DFT results

Task: estimate the r²SCAN+U+rVV10 result for monoclinic CsKFeCl4 (space group No. 4).
Answer: electron DOS effective mass 26 m_0, effective density of states at the conduction band edge at 300 K 3.3e+21 cm⁻³, separation between the lowest conduction band and the next one of the same spin 0.28 eV, effective hole mass 11 m_0, effective hole mass for density of states calculations 8.5 m_0 and valence-band effective DOS at 300 K 6.2e+20 cm⁻³

Task: estimate the r²SCAN+rVV10 result for Sr2P7Cl (space group C2/c).
Answer: electron DOS effective mass 5.5 m_0, effective density of states at the conduction band edge at 300 K 3.3e+20 cm⁻³, energy separation to the next conduction band 0.00 eV, effective hole mass 3.2 m_0, effective hole mass for density of states calculations 4.5 m_0 and valence-band effective DOS at 300 K 2.4e+20 cm⁻³

Q: What does r²SCAN+rVV10 give for triclinic C12H11IO (space group No. 2)?
A: The electron DOS effective mass is 2.3 m_0, the effective density of states at the conduction band edge at 300 K is 8.6e+19 cm⁻³, the energy separation to the next conduction band is 0.29 eV, the effective hole mass is 7.9 m_0, the effective hole mass for density of states calculations is 11 m_0 and the valence-band effective DOS at 300 K is 8.6e+20 cm⁻³.

Task: estimate the r²SCAN+rVV10 result for AgInTe2 (space group Pna21).
Answer: electron DOS effective mass 0.075 m_0, effective density of states at the conduction band edge at 300 K 5.2e+17 cm⁻³, energy separation to the next conduction band 0.56 eV, effective hole mass 0.65 m_0, effective hole mass for density of states calculations 0.78 m_0 and valence-band effective DOS at 300 K 1.7e+19 cm⁻³

Task: estimate the r²SCAN+rVV10 result for triclinic C4H6N4O8 (space group No. 2).
Answer: electron DOS effective mass 9.5 m_0, effective density of states at the conduction band edge at 300 K 7.4e+20 cm⁻³, energy separation to the next conduction band 0.01 eV, effective hole mass 13 m_0, effective hole mass for density of states calculations 11 m_0 and valence-band effective DOS at 300 K 9e+20 cm⁻³

Q: What does DFT-r2SCAN give for Na2MgInF7 (space group Pnma)?
A: The electron DOS effective mass is 0.62 m_0, the effective density of states at the conduction band edge at 300 K is 1.2e+19 cm⁻³, the energy separation to the next conduction band is 0.99 eV, the effective hole mass is 14 m_0, the effective hole mass for density of states calculations is 17 m_0 and the valence-band effective DOS at 300 K is 1.7e+21 cm⁻³.

Q: What does r²SCAN+rVV10 give for orthorhombic C15H9N (space group No. 43)?
A: The electron DOS effective mass is 3.6 m_0, the effective density of states at the conduction band edge at 300 K is 1.7e+20 cm⁻³, the energy separation to the next conduction band is 0.00 eV, the effective hole mass is 1.0 m_0, the effective hole mass for density of states calculations is 3.6 m_0 and the valence-band effective DOS at 300 K is 1.7e+20 cm⁻³.

Q: What does r²SCAN+U give for cubic MnSc2O4 (space group No. 227)?
A: The electron DOS effective mass is 1.7 m_0, the effective density of states at the conduction band edge at 300 K is 5.3e+19 cm⁻³, the separation between the lowest conduction band and the next one of the same spin is 0.00 eV, the effective hole mass is 3.7 m_0, the effective hole mass for density of states calculations is 14 m_0 and the valence-band effective DOS at 300 K is 1.4e+21 cm⁻³.

Task: estimate the r²SCAN+U result for K2U(PO4)2 (space group P-3).
Answer: electron DOS effective mass 12 m_0, effective density of states at the conduction band edge at 300 K 1e+21 cm⁻³, separation between the lowest conduction band and the next one of the same spin 0.00 eV, energy separation to the opposite-spin conduction band minimum 0.79 eV, effective hole mass for density of states calculations 30 m_0 and valence-band effective DOS at 300 K 4.1e+21 cm⁻³

Task: estimate the r²SCAN+rVV10 result for Tl3ZnBr5 (space group I4/mcm).
Answer: electron DOS effective mass 1.2 m_0, effective density of states at the conduction band edge at 300 K 3.4e+19 cm⁻³, energy separation to the next conduction band 0.20 eV, effective hole mass 1.7 m_0, effective hole mass for density of states calculations 6.3 m_0 and valence-band effective DOS at 300 K 4e+20 cm⁻³

Task: estimate the DFT-r2SCAN result for hexagonal strontium titanium oxide (SrTiO3) (space group No. 194).
Answer: electron DOS effective mass 0.75 m_0, effective density of states at the conduction band edge at 300 K 1.6e+19 cm⁻³, energy separation to the next conduction band 0.17 eV, effective hole mass 1.7 m_0, effective hole mass for density of states calculations 1.8 m_0 and valence-band effective DOS at 300 K 5.8e+19 cm⁻³

Q: What does DFT-r2SCAN give for trigonal CaZn2N2 (space group No. 164)?
A: The electron DOS effective mass is 0.16 m_0, the effective density of states at the conduction band edge at 300 K is 1.6e+18 cm⁻³, the energy separation to the next conduction band is 2.47 eV, the effective hole mass is 0.73 m_0, the effective hole mass for density of states calculations is 1.4 m_0 and the valence-band effective DOS at 300 K is 4e+19 cm⁻³.

Task: estimate the r²SCAN+rVV10 result for RbPSeS2 (space group Immm).
Answer: electron DOS effective mass 2.3 m_0, effective density of states at the conduction band edge at 300 K 8.5e+19 cm⁻³, energy separation to the next conduction band 0.66 eV, effective hole mass 1.3 m_0, effective hole mass for density of states calculations 3.1 m_0 and valence-band effective DOS at 300 K 1.4e+20 cm⁻³

Q: What does r²SCAN+rVV10 give for triclinic C12H16Br4CuN2 (space group No. 2)?
A: The electron DOS effective mass is 14 m_0, the effective density of states at the conduction band edge at 300 K is 1.4e+21 cm⁻³, the separation between the lowest conduction band and the next one of the same spin is 1.78 eV, the effective hole mass is 43 m_0, the effective hole mass for density of states calculations is 11 m_0 and the valence-band effective DOS at 300 K is 9.4e+20 cm⁻³.

Task: estimate the r²SCAN+rVV10 result for triclinic C18H17FO4 (space group No. 2).
Answer: electron DOS effective mass 11 m_0, effective density of states at the conduction band edge at 300 K 9.2e+20 cm⁻³, energy separation to the next conduction band 0.10 eV, effective hole mass 4.5 m_0, effective hole mass for density of states calculations 5.0 m_0 and valence-band effective DOS at 300 K 2.8e+20 cm⁻³

Q: What does DFT-r2SCAN give for monoclinic Cu2SiS3?
A: The electron DOS effective mass is 0.32 m_0, the effective density of states at the conduction band edge at 300 K is 4.4e+18 cm⁻³, the energy separation to the next conduction band is 0.54 eV, the effective hole mass is 1.2 m_0, the effective hole mass for density of states calculations is 2.0 m_0 and the valence-band effective DOS at 300 K is 7.4e+19 cm⁻³.